First-principles data

Calculations on O12Pd3Rh4Sr (space group No. 204) with DFT-r2SCAN yield a color coordinate L* of 65, a CIELAB a* of -2, a CIELAB b* of -8 and a colour coordinate C* (CIELAB) of 8.